DFT results

Crystal & Symmetry & Functional & Result \\
\hline
monoclinic La2 Ru1 Zn2 & C2/m, no. 12 & r²SCAN & mean net atomic charge of La from Bader analysis 1.19 e; mean net atomic charge of Ru from Bader analysis -1.24 e; mean net atomic charge of Zn from Bader analysis -0.57 e \\
orthorhombic Ce1 Dy1 S3 & Pnma, no. 62 & r²SCAN & mean net atomic charge of Ce from Bader analysis 1.88 e; mean net atomic charge of Dy from Bader analysis 1.96 e; mean net atomic charge of S from Bader analysis -1.28 e \\
orthorhombic La4 Pt1 Rh3 & Pmm2, no. 25 & r²SCAN & mean net atomic charge of La from Bader analysis 1.34 e; mean net atomic charge of Rh from Bader analysis -1.30 e; mean net atomic charge of Pt from Bader analysis -1.47 e \\
monoclinic Al2 Mg5 Zn12 & C2/m, no. 12 & r²SCAN & mean net atomic charge of Mg from Bader analysis 1.52 e; mean net atomic charge of Zn from Bader analysis -0.78 e; mean net atomic charge of Al from Bader analysis 0.86 e \\
monoclinic Al11 Ir1 Sr1 & C2/m, no. 12 & r²SCAN & mean net atomic charge of Sr from Bader analysis 1.26 e; mean net atomic charge of Ir from Bader analysis -4.96 e; mean net atomic charge of Al from Bader analysis 0.34 e \\
orthorhombic F3 Fe1 K1 & Cmmm, no. 65 & r2SCAN+U & mean net atomic charge of K from Bader analysis 0.90 e; mean net atomic charge of Fe from Bader analysis 1.59 e; mean net atomic charge of F from Bader analysis -0.83 e \\
Mg4AgAl & I422 & r²SCAN & mean net atomic charge of Mg from Bader analysis 1.17 e; mean net atomic charge of Ag from Bader analysis -2.81 e; mean net atomic charge of Al from Bader analysis -1.88 e \\
rhombohedral Cu9 In2 Y1 & R$\bar{3}$m, no. 166 & r²SCAN & mean net atomic charge of Y from Bader analysis 1.74 e; mean net atomic charge of Cu from Bader analysis -0.26 e; mean net atomic charge of In from Bader analysis 0.30 e \\
orthorhombic Al1 C1 Co2 Y1 & Cmcm, no. 63 & r²SCAN & mean net atomic charge of Y from Bader analysis 1.80 e; mean net atomic charge of Co from Bader analysis -1.04 e; mean net atomic charge of Al from Bader analysis 1.54 e; mean net atomic charge of C from Bader analysis -1.25 e \\
monoclinic Am1 O6 Os1 Sr2 & P2$_{1}$/c, no. 14 & r²SCAN & mean net atomic charge of Sr from Bader analysis 1.62 e; mean net atomic charge of Am from Bader analysis 2.08 e; mean net atomic charge of Os from Bader analysis 2.26 e; mean net atomic charge of O from Bader analysis -1.26 e \\
Tc3Se4I & P21/c & r2SCAN+rVV10 & mean net atomic charge of Tc from Bader analysis 0.67 e; mean net atomic charge of Se from Bader analysis -0.43 e; mean net atomic charge of I from Bader analysis -0.30 e \\
hexagonal Ni1 Pt3 & P$\bar{6}$m2, no. 187 & r²SCAN & mean net atomic charge of Ni from Bader analysis 0.46 e; mean net atomic charge of Pt from Bader analysis -0.15 e \\
tetragonal Al2 Co1 Cu1 Pt2 Ti2 & P$\bar{4}$m2, no. 115 & r²SCAN & mean net atomic charge of Ti from Bader analysis 1.50 e; mean net atomic charge of Co from Bader analysis -0.55 e; mean net atomic charge of Pt from Bader analysis -2.74 e; mean net atomic charge of Cu from Bader analysis -0.57 e; mean net atomic charge of Al from Bader analysis 1.80 e \\
NaMn(SO4)2 & C2/m & r2SCAN+U & mean net atomic charge of Na from Bader analysis 0.92 e; mean net atomic charge of Mn from Bader analysis 1.98 e; mean net atomic charge of S from Bader analysis 4.10 e; mean net atomic charge of O from Bader analysis -1.39 e \\
tetragonal Ba2 S2 Se2 Zr1 & I4/mmm, no. 139 & r2SCAN+rVV10 & mean net atomic charge of Ba from Bader analysis 1.50 e; mean net atomic charge of Zr from Bader analysis 2.15 e; mean net atomic charge of Se from Bader analysis -1.30 e; mean net atomic charge of S from Bader analysis -1.28 e \\
SrNdCuS3 & Pnma & r²SCAN & mean net atomic charge of Sr from Bader analysis 1.56 e; mean net atomic charge of Nd from Bader analysis 1.93 e; mean net atomic charge of Cu from Bader analysis 0.40 e; mean net atomic charge of S from Bader analysis -1.29 e \\
tetragonal As3 La2 Pd4 Sb1 & P$\bar{4}$m2, no. 115 & r²SCAN & mean net atomic charge of La from Bader analysis 1.64 e; mean net atomic charge of Pd from Bader analysis -0.51 e; mean net atomic charge of Sb from Bader analysis 0.09 e; mean net atomic charge of As from Bader analysis -0.44 e \\
MnIr2Al8 & Immm & r²SCAN & mean net atomic charge of Mn from Bader analysis -0.98 e; mean net atomic charge of Ir from Bader analysis -5.20 e; mean net atomic charge of Al from Bader analysis 1.42 e \\
monoclinic Au2 O4 Y1 & C2/c, no. 15 & r²SCAN & mean net atomic charge of Y from Bader analysis 2.30 e; mean net atomic charge of Au from Bader analysis 0.97 e; mean net atomic charge of O from Bader analysis -1.06 e \\
orthorhombic Ag4 Ba1 Ga2 & Cmmm, no. 65 & r²SCAN & mean net atomic charge of Ba from Bader analysis 1.29 e; mean net atomic charge of Ag from Bader analysis -0.27 e; mean net atomic charge of Ga from Bader analysis -0.11 e \\
tetragonal Ca1 Cu2 O4 Sr1 & I4/mmm, no. 139 & r2SCAN+U & mean net atomic charge of Sr from Bader analysis 1.57 e; mean net atomic charge of Ca from Bader analysis 1.59 e; mean net atomic charge of Cu from Bader analysis 1.01 e; mean net atomic charge of O from Bader analysis -1.30 e \\
tetragonal Ag2 Al3 Zn1 & P4/mmm, no. 123 & r²SCAN & mean net atomic charge of Ag from Bader analysis -0.70 e; mean net atomic charge of Zn from Bader analysis -0.37 e; mean net atomic charge of Al from Bader analysis 0.59 e \\
monoclinic Ge1 O5 Pd1 Sr1 & C2/c, no. 15 & r²SCAN & mean net atomic charge of Sr from Bader analysis 1.66 e; mean net atomic charge of Pd from Bader analysis 1.56 e; mean net atomic charge of Ge from Bader analysis 2.42 e; mean net atomic charge of O from Bader analysis -1.13 e \\
monoclinic Cu1 Pt2 Zn4 & P2$_{1}$/c, no. 14 & r²SCAN & mean net atomic charge of Pt from Bader analysis -0.98 e; mean net atomic charge of Cu from Bader analysis -0.03 e; mean net atomic charge of Zn from Bader analysis 0.50 e \\